Calculations on orthorhombic Pd2Pt6Si (Immm, orthorhombic) with r²SCAN (remark: doubtful: the cell and its end members may not have kept one structure) yield an energy relative to the composition-weighted average of Pd8Si and Pt8Si in their I4/mmm forms of 1.641 meV/atom.